Calculated properties

When YbB6 (110) (space group Pm-3m, #221) (8.7 Å slab) is calculated with r2SCAN, the surface energy σ is 3.3 J m⁻².
When Y3Ni2Si2 (100) (space group Immm, #71) (8.0 Å slab) is calculated with PBEsol, the surface energy σ is 1.7 J m⁻².
When LiBi3O4At2 (110) (space group Amm2, #38) (4.0 Å slab) is calculated with HSE06, the surface energy σ is 0.3 J m⁻².
We ran r2SCAN on Ti2Te3 (001) (space group C2/m, #12) (17.3 Å slab) and found that its surface energy σ is 0.3 J m⁻².
We ran r2SCAN on the (11-20) surface of Ba2AuN (space group R3m) (4.0 Å film) and found that its surface energy σ is 0.3 J m⁻².
We ran HSE12 on Sc2HfRu3 (101) (space group P4/mmm, #123) (6.0 Å slab) (remark: doubtful: it includes the strain energy of another functional's geometry) and found that its surface energy σ is 2.5 J m⁻².
When In4SbTe3 (100) (space group I4/mmm, #139) (6.1 Å slab) is calculated with PBEsol, the surface energy σ is 0.2 J m⁻².
We ran HISS on CuZnBi (110) (space group F-43m, #216) (4.4 Å slab) (remark: doubtful: it includes the strain energy of another functional's geometry) and found that its surface energy σ is 0.2 J m⁻².
We ran PET-MAD-S 1.6 (machine-learned potential) on SrAu5Zn (100) (space group I-4m2, #119) (3.6 Å slab) and found that its surface energy σ is 1.0 J m⁻².
When Ca2MnN3 (001) (space group P-1, #2) (5.8 Å slab) is calculated with PET-OMat-S (machine-learned potential), the surface energy σ is 1.0 J m⁻².
When Hf3NbCN2 (010) (space group Imm2, #44) (9.0 Å slab) is calculated with r2SCAN, the surface energy σ is 1.6 J m⁻².
We ran r2SCAN on CrAsTe (100) (space group Pca2_1, #29) (9.4 Å slab) and found that its surface energy σ is 0.7 J m⁻².
We ran PBEsol on BaZnAlSi2 (100) (space group I-4m2, #119) (8.9 Å slab) and found that its surface energy σ is 0.8 J m⁻².
When the (110) surface of MnCo3Al4 (space group P4/mmm) (4.0 Å film) is calculated with PBEsol+SOC, the surface energy σ is 2.4 J m⁻².
We ran PBEsol on CrRu2Zn (110) (space group P4/mmm, #123) (8.1 Å slab) and found that its surface energy σ is 2.5 J m⁻².
We ran BEEF-vdW on the (11-20) surface of Ca2NH (space group R-3m) (10.6 Å film) (remark: doubtful: it includes the strain energy of another functional's geometry) and found that its surface energy σ is 1.2 J m⁻².
We ran HSE06 on Ta2WSi2 (100) (space group P4/mbm, #127) (13.1 Å slab) (remark: doubtful: it includes the strain energy of another functional's geometry) and found that its surface energy σ is 2.5 J m⁻².
When Ru3Co3Ni2Al4 (100) (space group P2/m, #10) (6.1 Å slab) is calculated with SevenNet-l3i5 (machine-learned potential), the surface energy σ is 2.3 J m⁻².
When Ti5Ga3 (101) (space group I4/mcm, #140) (4.4 Å slab) is calculated with HSE06 (remark: doubtful: it includes the strain energy of another functional's geometry), the surface energy σ is 1.8 J m⁻².
We ran TM on NaIn2I3 (001) (space group Immm, #71) (7.2 Å slab) (remark: doubtful: it includes the strain energy of another functional's geometry) and found that its surface energy σ is 0.2 J m⁻².
When Ru2CoAl3 (100) (space group P4/nmm, #129) (4.1 Å slab) is calculated with HSE06 (remark: doubtful: it includes the strain energy of another functional's geometry), the surface energy σ is 2.2 J m⁻².
We ran PBEsol on V4GeSiN2 (11-20) (space group P-6m2, #187) (4.4 Å slab) and found that its surface energy σ is 2.2 J m⁻².
We ran SevenNet-0 (machine-learned potential) on Ni5Ga4Al (110) (space group P4/mmm, #123) (8.2 Å slab) and found that its surface energy σ is 0.9 J m⁻².
We ran PBEsol on Hf3Pd5 (110) (space group P4/mmm, #123) (7.2 Å slab) and found that its surface energy σ is 1.7 J m⁻².